compound, space group, functional, remark, ΔH_mix relative to CuAlO2 (R-3m) and CuScO2 (R-3m) [meV/atom]
Cu3Sc2AlO6, C2/m, hybrid DFT (HSE06), doubtful: it includes the strain energy of another functional's geometry, 32.62